crystal	case	theory	remark	result
bare (0001) face of cobalt	reaction MoCl5 → MoCl4* + Cl* at a full inhibitor layer of (dimethylamino)trimethylsilane (bound by SiMe3(NMe2) → SiC5H14N* + ½ H2; 2.0 per nm²), surface cell area 1.47 nm²	rev-vdW-DF2//r2SCAN+rVV10	not checked against measurements; an unconfirmed saddle; the inhibitors move aside, over an unknown barrier	transition-state energy (relative to the separated reactants) -3.69 eV; activation barrier (from the adsorbed state) 0.30 eV
bare W(110)	reaction Hf(NMe2)4 → C8H23HfN4* + H* (by C-H scission; Hf(NMe2)4 = tetrakis(dimethylamido)hafnium) at a full inhibitor layer of 1,2-ethanedithiol (bound by ethanedithiol → C2H4* + 2 S* + H2; 2.0 per nm²), 1.48 nm² cell	rev-vdW-DF2//r2SCAN+rVV10	not checked against measurements; the inhibitors move aside, over an unknown barrier	transition-state energy (relative to the separated reactants) -0.48 eV; activation barrier (from the adsorbed state) 0.37 eV; shift of the transition-state energy by the inhibitor (inhibited less uninhibited surface, each at its best site) 2.56 eV; reaction energy (from the separated reactants to the adsorbed products) -1.00 eV
amorphous HfO2 with 6.7 OH per nm²	reaction O-H* + HfCl4 → O-HfCl3* + HCl at a full inhibitor layer of (dimethylamino)trimethylsilane (bound by SiMe3(NMe2) + H* → SiC3H9* + C2H7N; 2.5 per nm²), 1.19 nm² cell	HSE06-D3(BJ)//r2SCAN+rVV10	not checked against measurements; one patch of a glass that a learned potential made	transition-state energy (relative to the separated reactants) -0.48 eV; activation barrier (from the adsorbed state) 1.03 eV; shift of the transition-state energy by the inhibitor (inhibited less uninhibited surface, each at its best site) 1.29 eV; reaction energy (from the separated reactants to the adsorbed products) -0.75 eV; reaction energy (from the separated reactants to the separated products) -0.58 eV
bare (111) face of copper	reaction [CH3O3S]* + HfCp(NMe2)3 → NMe2* + [CH3O3S]Hf(C5H5)(NMe2)2* (HfCp(NMe2)3 = (cyclopentadienyl)tris(dimethylamido)hafnium) at a full inhibitor layer of methanesulfonic acid (bound by MeSO3H → CH3SO3* + ½ H2; 5.4 per nm²), less one molecule per cell,, surface cell area 1.48 nm²	optB88-vdW//r2SCAN+rVV10	not checked against measurements; an unconfirmed saddle; the reference layer relaxed to a lower form	transition-state energy (relative to the separated reactants) 0.57 eV; activation barrier (from the adsorbed state) 1.63 eV
a-SiO2 with an OH site density of 4.1 sites/nm²	reaction O-[C3H9Si]* + AlMe3 → O-AlMe2* + [C3H9Si]Me (AlMe3 = trimethylaluminium) at a full inhibitor layer of (dimethylamino)trimethylsilane (bound by SiMe3(NMe2) + H* → SiC3H9* + C2H7N; 2.8 per nm²), surface cell area 1.45 nm²	rev-vdW-DF2//r2SCAN+rVV10	not checked against measurements; one patch of a glass that a learned potential made; the slab has a lower form	transition-state energy (relative to the separated reactants) 1.22 eV; activation barrier (from the adsorbed state) 1.68 eV; reaction energy (from the separated reactants to the adsorbed products) -0.84 eV; reaction energy (from the separated reactants to the separated products) -0.59 eV
bare TiN(100)	reaction [C4H9N]H* + Ru(EtCp)2 → [C4H9N]Ru(EtCp)* + EtCpH (Ru(EtCp)2 = bis(ethylcyclopentadienyl)ruthenium) at a full inhibitor layer of butylamine (bound by BuNH2 → C4H10N* + ½ H2; 5.6 per nm²), 1.78 nm² cell	optB88-vdW//r2SCAN+rVV10	not checked against measurements; a structure isn't fully relaxed; from a constrained structure, not a true saddle	transition-state energy (relative to the separated reactants) 6.88 eV
bare (0001) face of ruthenium	reaction RuO4 → RuO3* + O* at a full inhibitor layer of trichloro(propyl)silane (bound by Si(nPr)Cl3 → SiC3H7Cl* + 2 Cl*; 1.3 per nm²), surface cell area 1.57 nm²	rev-vdW-DF2//r2SCAN+rVV10	not checked against measurements; from a constrained structure, not a true saddle; its electronic state is in doubt	transition-state energy (relative to the separated reactants) -4.37 eV; shift of the transition-state energy by the inhibitor (inhibited less uninhibited surface, each at its best site) 0.17 eV
low-k organosilicate glass (SiCOH) with a 2:3 CH3:Si ratio (Si27C18O45H54 supercell)	reaction Si-CH3 + HBr → Si-Br + CH4 of one molecule with one Si-CH3 bond, one representative site, d(Si–C) = 1.84 Å, attacked Si bound to 3 O + 1 C, leaving C to 3 H + 1 Si, ∠Si–C–X = 110°, 112°, 112°	rev-vdW-DF2 on r2SCAN+rVV10 geometries	barely checked against measurements; the glass is a bond-switching model; probably about 0.2 eV too low, to judge by coupled cluster on molecules	transition-state energy (relative to the free gas and the empty glass) 1.45 eV; activation barrier (from the molecule's lowest state beside the bond) 1.81 eV
a-Si3N4 surface bearing 4.3 NH2 groups and 4.3 NH groups per nm²	reaction [C2H4S2]H* + MoCl5 → [C2H4S2]MoCl4* + HCl at a full inhibitor layer of 1,2-ethanedithiol (bound by ethanedithiol + NH2* → C2H5S2* + NH3; 3.4 per nm²), surface cell area 1.16 nm²	rev-vdW-DF2//r2SCAN+rVV10	not checked against measurements; its edge-sharing tetrahedra may be unusually reactive; one patch of a glass that a learned potential made; the reference layer relaxed to a lower form; the slab has a lower form	transition-state energy (relative to the separated reactants) -0.27 eV; activation barrier (from the adsorbed state) 0.73 eV; reaction energy (from the separated reactants to the adsorbed products) -0.92 eV; reaction energy (from the separated reactants to the separated products) -0.53 eV
a-Al2O3 with an OH site density of 7.2 sites/nm²	reaction O-H* + AlMe2(OiPr) → O-AlMe2* + iPrOH (AlMe2(OiPr) = isopropoxodimethylaluminium) at a full inhibitor layer of aniline (bound by aniline + OH* → C6H6N* + H2O; 4.5 per nm²), surface cell area 1.11 nm²	HSE06-D3(BJ)//r2SCAN+rVV10	not checked against measurements; a higher saddle may lie on the way; one patch of a glass that a learned potential made; the slab has a lower form	transition-state energy (relative to the separated reactants) 2.27 eV; activation barrier (from the adsorbed state) 2.82 eV; shift of the transition-state energy by the inhibitor (inhibited less uninhibited surface, each at its best site) 4.68 eV
hydroxylated (-111) surface of monoclinic ZrO2, with 4.5 bridging OH groups per nm²	reaction MoCl5 → MoCl4* + Cl* at a full inhibitor layer of acetic acid (bound by AcOH + OH* → C2H3O2* + H2O; 4.5 per nm²), surface cell area 1.33 nm²	r2SCAN+rVV10	not checked against measurements; a higher saddle may lie on the way; an unconfirmed saddle; other bonds change too	transition-state energy (relative to the separated reactants) 0.23 eV; activation barrier (from the adsorbed state) 0.93 eV; shift of the transition-state energy by the inhibitor (inhibited less uninhibited surface, each at its best site) 3.16 eV
amorphous Ta2O5 with 4.7 OH per nm²	reaction [C5H7O2]* + Ru(EtCp)2 → EtCp* + [C5H7O2]Ru(EtCp)* (Ru(EtCp)2 = bis(ethylcyclopentadienyl)ruthenium) at a full inhibitor layer of acetylacetone (enol) (bound by Hacac + OH* → C5H7O2* + H2O; 3.1 per nm²), 1.27 nm² cell	rev-vdW-DF2//r2SCAN+rVV10	not checked against measurements; a higher saddle may lie on the way; from a constrained structure, not a true saddle; one patch of a glass that a learned potential made; the constraint may raise the top; the slab has a lower form	transition-state energy (relative to the separated reactants) 3.60 eV
bare (110) face of molybdenum	reaction MoO2Cl2 → MoO2Cl* + Cl* at a full inhibitor layer of trimethoxy(phenyl)silane (bound by SiPh(OMe)3 → SiC9H13O3* + ½ H2; 1.3 per nm²), surface cell area 1.54 nm²	r2SCAN+rVV10	not checked against measurements; an unconfirmed saddle	transition-state energy (relative to the separated reactants) -4.63 eV; activation barrier (from the adsorbed state) 0.22 eV
clean Si(001)-2×1, with one Ga atom just under the site	reaction PH3(g) → PH2* + H* (dissociative adsorption) at the two atoms of one dimer (bare Si and bare Si), 2.36 nm² cell	HSE06-D3(BJ)//r2SCAN+rVV10	r2SCAN+rVV10 missed its lab check on barriers	transition-state energy (relative to the separated reactants) -0.59 eV; reverse barrier 1.75 eV
clean Si(001)-(2×1) surface	reaction SiH2(g) → SiH2* (addition to dangling bonds; the Si atom bridges the two sites) at neighbouring atoms of two dimers in one row (bare Si and bare Si), 2.36 nm² supercell	rev-vdW-DF2//r2SCAN+rVV10	r2SCAN+rVV10 missed its lab check on barriers; a lower path may exist; a state with two lone dangling bonds may have a lower, spin-polarized form; a structure isn't fully relaxed	transition-state energy (relative to the separated reactants) -2.29 eV
hydrogenated amorphous silicon carbonitride (SiCN:H) with 39% H (modelled as Si36N22C28H54)	reaction Si-N + HF → Si-F + H-N of one molecule with one Si-N bond, at one 1.77 Å bond picked as typical, with the attacked Si bonded to 1 N and 3 C, and the leaving N to 3 Si at angles of 113° and 119° to the bond	r2SCAN on r2SCAN+rVV10 geometries	barely checked against measurements; the glass is a bond-switching model; probably about 0.2 eV too low, to judge by coupled cluster on molecules; the highest of 2 saddles	transition-state energy (relative to the free gas and the empty glass) 1.00 eV; activation barrier (from the molecule's lowest state beside the bond) 1.47 eV
amorphous SiBCN with 8% H (modelled as Si28B24N54C8H10)	reaction B-N + HF → B-F + H-N of one molecule with one B-N bond, at one 1.46 Å bond picked as typical, with the attacked B bonded to 3 N, and the leaving N to 1 B and 2 Si at angles of 81° and 83° to the bond	r2SCAN on r2SCAN+rVV10 geometries	barely checked against measurements; the glass is a bond-switching model; this glass's gap and easiest reactions may be those of defects; probably about 0.2 eV too low, to judge by coupled cluster on molecules; the highest of 2 saddles; a higher saddle may lie on the way	transition-state energy (relative to the free gas and the empty glass) 0.97 eV